DFT results

Calculations on the reaction Cl* + H* → HCl(g) (recombinative desorption) at the two atoms of one dimer (Si-Cl and Ge-H) on otherwise H-covered Si0.5Ge0.5(001)-2×1, strained to the lattice of Si (−2.0%) (2.36 nm² cell) with HSE06-D3(BJ)//r2SCAN+rVV10 (remark: r2SCAN+rVV10 missed its lab check on barriers; no saddle was found; one random arrangement of the alloy) yield an energy barrier of 2.59 eV.

With ωB97M-V//ωB97X-D3(BJ), we obtain for the gas-phase dissociation InMe3(NCMe)⁺ → InMe2(NCMe) + CH3⁺ (NCMe: acetonitrile) (remark: not checked against measurements) a dissociation energy (T = 0 K) of 5.36 eV.

With CCSD(T)//ωB97X-D3(BJ), we obtain for the gas-phase ion-pair dissociation e⁻ + CoOCl2 → CoOCl⁺ + Cl⁻ + e⁻ (remark: not checked against measurements; some of this molecule's thresholds have a large triples correction; a ground state's spin is unsure; spin-contaminated) a minimum energy thermochemically required for the reaction at 0 K of 9.27 eV.

With HSE06 + Boltzmann transport with a constant relaxation time, we obtain for cubic LiRuGa2 [Fm-3m] (relaxed using the r2SCAN functional) (remark: the same calculation in r2SCAN missed its lab check on Hall coefficients for a constant mean free path; the mean Hall coefficient's sign depends on the scattering that is assumed) an ordinary Hall coefficient for ωcτ ≪ 1 at 295 K (RH < 0 for electrons) of 0.453 ×10⁻¹⁰ m³/C.

Calculations on the reaction Ir(acac)3* → Ir(CH3C(O)CC(CH3)O)(acac)2* + H* on Ir(111) precovered with 15.5 Si per nm² (1.61 nm² cell, acac: acetylacetonate) with harmonic transition-state theory on rev-vdW-DF2 (remark: this method missed its lab check on clean surfaces' barriers; an adsorbed state may be short-lived) yield a lg(k_rev/s⁻¹) at 300 °C, site-normalised, unit coverages of -6.6.

With r2SCAN+rVV10, we obtain for w-Al0.83Sc0.17N:Ga with Ga at 50% of cation sites (fully relaxed, single Ga24Al16Sc8N48 SQS) a volume per cation site of 22.89 Å³, an axial ratio of 1.598 and an average internal cell parameter u, in units of c of 0.3820.

Calculations on Rb3Cu8Se6 [C2/m] (r2SCAN structure, axes b < c < a) with r2SCAN + Boltzmann transport with a constant mean free path (remark: this method missed its lab check; so anisotropic that a polycrystal's value can lie far from the mean) yield an orientation-averaged normal Hall coefficient at 295 K (low field, negative for n-type conduction) of 6.09 ×10⁻¹⁰ m³/C.

Calculations on the reaction W(Cp)* + O* → W* + cyclo[CH(O)CHCHCHCH]* on W(110) with optB88-vdW//rev-vdW-DF2 (remark: this method puts whole depositions too far uphill) yield a ΔEr (each adsorbed species calculated separately) of 1.61 eV.

Calculations on a slab model of the tetragonal HfO2 (101) surface (P42/nmc, free-standing, 6 cation layers) (planes indexed in a 3.6 Å × 3.6 Å × 5.2 Å cell, no surface passivation, 1 substitutional Ba (Hf site, top cation layer) and 1 vacant O site per 45 Å² cell) with r2SCAN+rVV10 (remark: not checked against measurements; the doped film is only metastable) yield an average ECN of Ba of 6.6, a mean barium bond length ⟨d⟩ of 2.617 Å, an average net Bader charge per Ba atom of 1.59 e, a closest Ba-to-O-vacancy distance of 4.14 Å and a change in bond vectors far from the dopant atoms (mean) of 0.01 Å.

Calculations on a free-standing rutile (P42/mnm) TiO2(001) slab with 10 cation layers (2 by 2 cell, each surface having taken up 2 NH3 for every 84 Å²) with LDA on r2SCAN+rVV10 geometries (remark: not checked against measurements; these methods wrongly put other TiO2 phases below rutile) yield an energy relative to bulk rutile (P42/mnm) and isolated NH3 at 0 K of 265.5 meV per cation.

With r2SCAN+rVV10, we obtain for the reaction O-H* + SiH3(NiPr2) → O-SiH2(NiPr2)* + H2 (first ligand exchange) on a-SiO2 (4.1 OH/nm²) (A_cell = 1.45 nm²) (remark: not checked against measurements; one patch of a glass that a learned potential made) an adsorption energy E_ads of the reactant (negative = exothermic) of -0.95 eV, an E_rxn (non-interacting reactants to non-interacting products) of -1.64 eV, a reaction energy from separated reactants to separated products at the most favorable site found of -1.76 eV and a net energy change for adsorption plus surface reaction, starting from separated reactants and excluding product desorption of -1.44 eV.

With CCSD(T)//ωB97X-D3(BJ), we obtain for the gas-phase dissociative electron attachment e⁻ + ZnMe(O2CH) → Zn(O2CH)⁻ (rearranged) + CH3 (remark: not checked against measurements) a minimum energy thermochemically required for the reaction at 0 K of 1.31 eV.

With r2SCAN-D4//ωB97X-D3(BJ), we obtain for the gas-phase dissociative ionization e⁻ + AlH3(NEtMe2) → AlH2(NEtMe2)⁺ + H + 2 e⁻ (remark: not checked against measurements) a minimum energy thermochemically required for the reaction at 0 K of 8.76 eV.

Calculations on the gas-phase reaction ZnCl(OtBu) → ZnCl(OH) + Me2C=CH2 with transition-state theory on r2SCAN-D4//PBE0-D3(BJ) (remark: not checked against measurements) yield a log10 k_uni (s⁻¹) in the high-pressure limit at 200 °C of -10.6, a log10 k_uni (s⁻¹) in the high-pressure limit at 300 °C of -6.3 and a log10 k_uni (s⁻¹) in the high-pressure limit at 400 °C of -3.2.

Calculations on h-BN-like Al0.75Sc0.25N with 8.33% B substitution on the cation sublattice, layers constrained to be planar (in-plane cell vectors of the wurtzite phase's (0001) plane scaled by +1% biaxial strain, one special quasi-random Al32Sc12B4N48 cell) with GGA-PBEsol (remark: not checked against measurements) yield a total energy difference with respect to the wurtzite-phase film of 138.8 meV per formula unit.

Calculations on the reaction 3 Mo(PF3)6(g) + 4/3 SiH3Cl(g) → Mo3Si(s) + 1/3 SiCl4(g) + 18 PF3(g) + 2 H2(g) with r2SCAN+rVV10//rev-vdW-DF2 (remark: this method missed its lab check, putting depositions too far uphill) yield an electronic reaction energy ΔEr of 11.51 eV, a Gibbs free energy of reaction at 200 °C and 1 bar partial pressure of each gas of -2.11 eV, a Gibbs free energy of reaction at 300 °C and 1 bar partial pressure of each gas of -4.66 eV and a Gibbs free energy of reaction at 400 °C and 1 bar partial pressure of each gas of -7.17 eV.

With r2SCAN ΔSCF on r2SCAN+rVV10 geometries, we obtain for a Zr atom (bonded to 4 N) of gaseous tetrakis(ethylmethylamido)zirconium (Zr(NEtMe)4) (free molecule) (remark: its lab check passed, but lacked some of these elements; less sure for a transition metal in a compound) a zirconium 3d5/2 core-electron binding energy shift (ΔCEBE) from Zr bonded to 4 Cl in gaseous ZrCl4 of -4.20 eV, a Zr 3d5/2 binding-energy shift excluding final-state relaxation, relative to Zr coordinated to 4 Cl in gaseous ZrCl4 of -3.67 eV and a Zr 3d5/2 BE shift due to final-state effects, referenced to Zr with 4 bonded Cl neighbors in ZrCl4 vapor of -0.53 eV.

With r²SCAN, we obtain for the Ru vacancy on the Si-terminated (111) surface of CsCl-type RuSi (most stable bulk-truncated termination) (remark: this method missed its lab check on pure metals' adatoms; this ideal face wouldn't be stable in equilibrium) a barrier height for migration of 2.59 eV and a diffusion activation energy Q = E_f + Em, stoichiometric crystal at 300 °C of 3.08 eV.

Calculations on hexagonal Zr5Ir3 [P63/mcm] (relaxed using the r2SCAN functional) with r2SCAN + SOC + Boltzmann transport with a constant mean free path (remark: the same calculation in r2SCAN missed its lab check; so anisotropic that a polycrystal's value can lie far from the mean) yield an apparent charge-carrier density from the modulus of the mean Hall constant at 295 K of 0.834 ×10²² cm⁻³ and a carrier Hall mobility normalised to a mean free path of 1 nm at 295 K of 3.18 cm²/(V s).

Calculations on the reaction MoOCl4* + H* → MoOCl3* + HCl* on Si-terminated hexagonal MoSi2(10-11) with harmonic transition-state theory on RPBE//rev-vdW-DF2 (remark: only an estimate, as no saddle converged) yield a common logarithm of the rate constant of the forward reaction in s⁻¹ per site, at 200 °C and unit coverages of -2.5, a common logarithm of the rate constant of the forward reaction in s⁻¹ per site, at 300 °C and unit coverages of 0.3, a common logarithm of the rate constant of the forward reaction in s⁻¹ per site, at 400 °C and unit coverages of 2.3 and a lg(k_rev/s⁻¹) at 300 °C, site-normalised, unit coverages of 1.8.

With HSE06 ΔSCF on r2SCAN geometries, we obtain for a Zn atom (neighbours O at 1.91, 1.92, 2.01 and 2.04 Å; nearest metal In at 3.06 Å) in non-crystalline In–Ga–Zn oxide with [In]:[Ga]:[Zn] = 10:1:1 (quenched, defect-free, sample ID 4) (remark: not checked against measurements; a learned potential made the glass) an EB(Zn 2p) − ⟨EB(Zn 2p, defect-free film)⟩ of -0.03 eV.

Calculations on the reaction CH3NH2* → CH2NH2* + H* on Mo(321) with rev-vdW-DF2 (remark: not checked against measurements) yield a ΔEr (each adsorbed species calculated separately) of -0.70 eV.

With ωB97M-V//ωB97X-D3(BJ), we obtain for the gas-phase release of a singly charged chlorine cation from TaF2Cl2⁺ to form TaF2Cl (remark: not checked against measurements) a dissociation energy (T = 0 K) of 9.71 eV.

Calculations on a free-standing (101) film of 8 cation layers cut from polar orthorhombic (Pca21) ZrO2 (polar axis c, with 3 HCl taken up on each face per 37 Å² cell) with PBEsol on r2SCAN+rVV10 geometries (remark: not checked against measurements) yield a ΔE_bulk of the parent phase relative to the m-phase (P21/c) of 52.3 meV per cation.